Calculated properties

InGa7Bi8 (space group F-43m) was studied in Boltzmann equation in r2SCAN+rVV10 (remark: without scattering by electrons; metallic, and in good metals electrons carry most of the heat; the lattice part leaves out scattering by electrons, so may be too high), where its r2SCAN Boltzmann-transport lattice thermal conductivity anisotropy (highest/lowest direction) at 300 K equals 1.00, its minimum over directions of the lattice thermal conductivity κ_l at 300 K from r2SCAN Boltzmann transport equals 9.63 W/(m·K) and its average κ_lat (r2SCAN+vdW, 300 K) equals 9.6 W/(m·K). AsBiIn2 (space group I-42d, no. 122) was studied in Boltzmann equation in r2SCAN+rVV10 (remark: without scattering by electrons), where its r2SCAN Boltzmann-transport lattice thermal conductivity anisotropy (highest/lowest direction) at 300 K equals 1.00, its minimum over directions of the lattice thermal conductivity κ_l at 300 K from r2SCAN Boltzmann transport equals 4.71 W/(m·K) and its mean κ_lat at T = 300 K obtained by solving the phonon Boltzmann equation with r2SCAN force constants equals 4.72 W/(m·K). Within Boltzmann equation in r2SCAN+rVV10, CuGaS4Sn (space group I-4, no. 82) is found to have a r2SCAN Boltzmann-transport lattice thermal conductivity anisotropy (highest/lowest direction) at 300 K of 1.33, a minimum over directions of the lattice thermal conductivity κ_l at 300 K from r2SCAN Boltzmann transport of 8.94 W/(m·K), a mode-averaged phonon linewidth normalized by frequency at 300 K in r2SCAN with van der Waals corrections of 1.2 % and a mean κ_lat at T = 300 K obtained by solving the phonon Boltzmann equation with r2SCAN force constants of 9.93 W/(m·K). Hf3Al3N (space group Fd-3m) was studied in Boltzmann equation in r2SCAN (remark: without scattering by electrons; metallic, and in good metals electrons carry most of the heat; the lattice part leaves out scattering by electrons, so may be too high), where its r2SCAN Boltzmann-transport lattice thermal conductivity anisotropy (highest/lowest direction) at 300 K equals 1.00, its minimum over directions of the lattice thermal conductivity κ_l at 300 K from r2SCAN Boltzmann transport equals 6.21 W/(m·K) and its isotropic average of the lattice thermal conductivity at 300 K at the r2SCAN level equals 6.21 W/(m·K). Mg2Te3Zn (space group Cc, no. 9) was studied in Boltzmann equation in r2SCAN+rVV10, where its r2SCAN Boltzmann-transport lattice thermal conductivity anisotropy (highest/lowest direction) at 300 K equals 1.14, its smallest principal value of the lattice thermal conductivity tensor at 300 K from r²SCAN with van der Waals interactions equals 9.39 W/(m·K), its average relative linewidth ⟨Γ/ω⟩ at 300 K from the r2SCAN phonon Boltzmann equation equals 0.94 % and its mean κ_lat at T = 300 K obtained by solving the phonon Boltzmann equation with r2SCAN force constants equals 9.97 W/(m·K). Within Boltzmann equation in r2SCAN, Gd6IrO12 (space group R-3, no. 148) (remark: without scattering by spins) is found to have a r2SCAN Boltzmann-transport lattice thermal conductivity anisotropy (highest/lowest direction) at 300 K of 1.29, a minimum over directions of the lattice thermal conductivity κ_l at 300 K from r2SCAN Boltzmann transport of 4.11 W/(m·K) and an isotropic average of the lattice thermal conductivity at 300 K at the r2SCAN level of 4.51 W/(m·K). Within Boltzmann equation in r2SCAN+rVV10, AgCuSe2 (space group C2/m, no. 12) (remark: without scattering by electrons; metallic, and in good metals electrons carry most of the heat; the lattice part leaves out scattering by electrons, so may be too high) is found to have a r2SCAN Boltzmann-transport lattice thermal conductivity anisotropy (highest/lowest direction) at 300 K of 2.79, a minimum over directions of the lattice thermal conductivity κ_l at 300 K from r2SCAN Boltzmann transport of 0.86 W/(m·K) and an average κ_lat (r2SCAN+vdW, 300 K) of 1.59 W/(m·K). Within Boltzmann equation in r2SCAN, CrTiVS4 (space group Cm) (remark: without scattering by spins) is found to have a r2SCAN Boltzmann-transport lattice thermal conductivity anisotropy (highest/lowest direction) at 300 K of 1.37, a minimum over directions of the lattice thermal conductivity κ_l at 300 K from r2SCAN Boltzmann transport of 7.51 W/(m·K) and an isotropic average of the lattice thermal conductivity at 300 K at the r2SCAN level of 8.96 W/(m·K).